DFT results

Task: estimate the PET-OMAD-S (machine-learned potential) result for Cs2AgAs in Cmcm (+4.5% biaxial strain in the (001) plane, other dimensions held).
Answer: energy relative to the unstrained structure 16.54 meV/atom and average in-plane stress (tensile positive) 1.464 GPa

Task: estimate the GFN1-xTB (tight binding) result for gallium nitride (+3% [0001]/[11̄00] shear strain).
Answer: energy relative to the unstrained structure 1.539 meV/atom and τ 1.265 GPa

Task: estimate the mBEEF result for wurtzite BeSe in P63mc (+1.5% biaxial strain in the (11-20) plane).
Answer: energy relative to the unstrained structure 4.299 meV/atom and average in-plane stress (tensile positive) 2.730 GPa

Task: estimate the r²SCAN+D3(BJ) result for RbKLi₂Se₂ in P4mm ((110)-plane biaxial strain: -1.5%).
Answer: energy relative to the unstrained structure 2.297 meV/atom and average in-plane stress (tensile positive) -1.026 GPa

Q: What does vdW-DF2 give for ScGaAl2N4 in Pmm2 (+4.5% biaxial strain in the (001) plane, other dimensions held)?
A: The energy relative to the unstrained structure is 48.57 meV/atom and the average in-plane stress (tensile positive) is 12.91 GPa.

Task: estimate the GFN1-xTB (tight binding) result for CV₂ in P3̄m1 (+3.6% [0001]/[11̄00] shear strain).
Answer: energy relative to the unstrained structure 1.996 meV/atom and τ 1.763 GPa

Q: What does r²SCAN+D4 give for wurtz-kesterite copper zinc silicon sulfide ((001)-plane biaxial strain: +1.5%)?
A: The energy relative to the unstrained structure is 4.027 meV/atom and the average in-plane stress (tensile positive) is 2.411 GPa.

Q: What does r²SCAN+rVV10 give for 2H-molybdenum ditelluride in P6₃/mmc ([0001] axis strained uniaxially by -1.5%)?
A: The energy relative to the unstrained structure is 0.938 meV/atom and the uniaxial tensile stress (negative in compression) is -0.700 GPa.

Task: estimate the r2SCAN result for BiSbGeO₅ in Cm ([001] axis strained uniaxially by +1.6%).
Answer: energy relative to the unstrained structure 1.371 meV/atom and uniaxial tensile stress (negative in compression) 1.809 GPa

Task: estimate the SG4 result for MgBe₂SeS₂ in Cc ([001] axis strained uniaxially by +1.2%).
Answer: energy relative to the unstrained structure 0.720 meV/atom and uniaxial tensile stress (negative in compression) 1.129 GPa

Task: estimate the rVV10 result for MgSbO₂F in P2₁/m ([001] axis strained uniaxially by -1%).
Answer: energy relative to the unstrained structure 0.296 meV/atom and uniaxial tensile stress (negative in compression) -0.715 GPa

Task: estimate the PET-OMat-S (machine-learned potential) result for MgZnTe2 in P-4m2 (+1% biaxial strain in the (100) plane).
Answer: energy relative to the unstrained structure 1.467 meV/atom and average in-plane stress (tensile positive) 0.712 GPa

Task: estimate the r2SCAN result for aluminum phosphide in P4₂/mnm ((100)-plane biaxial strain: -3%).
Answer: energy relative to the unstrained structure 13.99 meV/atom and average in-plane stress (tensile positive) -3.402 GPa

Task: estimate the SOGGA11 result for Ti₄Ni₄In₂BiSb in I4̄ ((001)-plane biaxial strain: -1%).
Answer: energy relative to the unstrained structure 2.909 meV/atom and average in-plane stress (tensile positive) -2.137 GPa

Task: estimate the MS2 result for β-cristobalite silica in I4̄2d (+2.4% [110]/[001] shear strain).
Answer: energy relative to the unstrained structure 0.658 meV/atom and τ 0.594 GPa

Q: What does r2SCAN give for niobium oxyphosphate in P4/nmm ((100)-plane biaxial strain: +1.6%)?
A: The energy relative to the unstrained structure is 4.461 meV/atom and the average in-plane stress (tensile positive) is 3.518 GPa.